DFT results

- [Mg(C₂O₄)(OH)(H₂O)₃]− in water, octahedral, singlet, ligand bound by 2 carboxyl O; ligand, in any protonation state: oxalate: B3LYP-D4/C-PCM with no outer waters shortest Mg–ligand bond distance among the carboxyl O donors 2.059 Å, longest Mg–O(carboxyl) bond length 2.071 Å, Mg–OH bond length 1.987 Å, distance from Mg to the nearest coordinated water oxygen 2.120 Å, longest Mg–water bond distance 2.247 Å